First-principles data

beta-lead tellurite | strained cells' stresses (r2SCAN+rVV10) | input longitudinal modulus for the AMSET calculation: 78 GPa
SrPdTeO6 (P-31c), temperature: 600, bands: hse06, carriers: electrons, doping: 19 | strained cells' stresses (r2SCAN+rVV10) | input longitudinal modulus for the AMSET calculation: 175 GPa
arsenopyrite-type FeAsTe | strained cells' stresses (r2SCAN+rVV10) | input longitudinal modulus for the AMSET calculation: 260 GPa
chalcopyrite MgSnAs2 | strained cells' stresses (r2SCAN+rVV10) | input longitudinal modulus for the AMSET calculation: 88 GPa
Cd4SeS3 (Pmn21) | strained cells' stresses (r2SCAN+rVV10) | input longitudinal modulus for the AMSET calculation: 81 GPa
Mg2Ge2As3P (C2, no. 5) | strained cells' stresses (r2SCAN) | input longitudinal modulus for the AMSET calculation: 103 GPa
Cd2ZnTe2S (Cmc2_1, no. 36) | strained cells' stresses (r2SCAN+rVV10) | input longitudinal modulus for the AMSET calculation: 76 GPa
rock salt barium telluride (Fm-3m, no. 225) | strained cells' stresses (r2SCAN+rVV10) | input longitudinal modulus for the AMSET calculation: 57 GPa
Na5InS4 (P2_1/m, no. 11) | strained cells' stresses (r2SCAN+rVV10) | input longitudinal modulus for the AMSET calculation: 46 GPa
SrCaTi2Ge2O10 (P21) | strained cells' stresses (r2SCAN) | input longitudinal modulus for the AMSET calculation: 181 GPa
ordered In0.875Al0.125As (F-43m, no. 216), temperature: 900, carriers: electrons, doping: 19 | strained cells' stresses (r2SCAN+rVV10) | input longitudinal modulus for the AMSET calculation: 102 GPa
ordered Mg0.25Hg0.75S (I-42m, no. 121), temperature: 900, bands: hse06, carriers: electrons, doping: 19 | strained cells' stresses (r2SCAN+rVV10) | input longitudinal modulus for the AMSET calculation: 81 GPa
CuGa3As2Te2 (P-4m2) | strained cells' stresses (r2SCAN) | input longitudinal modulus for the AMSET calculation: 110 GPa
CuBe2GaTe4 (I-4), temperature: 300, bands: hse06, carriers: holes, doping: 19 | strained cells' stresses (r2SCAN+rVV10) | input longitudinal modulus for the AMSET calculation: 106 GPa
AgMgGaTe3 (Cm, no. 8) | strained cells' stresses (r2SCAN+rVV10) | input longitudinal modulus for the AMSET calculation: 63 GPa
ordered MgTe0.75S0.25 (Pmm2, no. 25) | strained cells' stresses (r2SCAN+rVV10) | input longitudinal modulus for the AMSET calculation: 62 GPa
In3GaO6 (R-3) | strained cells' stresses (r2SCAN) | input longitudinal modulus for the AMSET calculation: 273 GPa
PbZrO4 (P2/c, no. 13), temperature: 900, bands: hse06, carriers: electrons, doping: 19 | strained cells' stresses (r2SCAN) | input longitudinal modulus for the AMSET calculation: 232 GPa
CuGa5Te8 (P-42m, no. 111) | strained cells' stresses (r2SCAN+rVV10) | input longitudinal modulus for the AMSET calculation: 70 GPa
Sc2SeS2 (Fddd, no. 70), temperature: 600, bands: hse06, carriers: electrons, doping: 19 | strained cells' stresses (r2SCAN+rVV10) | input longitudinal modulus for the AMSET calculation: 116 GPa
In4Te3 (Pnnm) | strained cells' stresses (r2SCAN+rVV10) | input longitudinal modulus for the AMSET calculation: 54 GPa
Y2MgSe4 (Fd-3m, no. 227) | strained cells' stresses (r2SCAN) | input longitudinal modulus for the AMSET calculation: 85 GPa
GeSi2Se6 (C2/c, no. 15) | strained cells' stresses (r2SCAN+rVV10) | input longitudinal modulus for the AMSET calculation: 51 GPa
InTeS (P2_1, no. 4), temperature: 900, bands: hse06, carriers: electrons, doping: 19 | strained cells' stresses (r2SCAN+rVV10) | input longitudinal modulus for the AMSET calculation: 25 GPa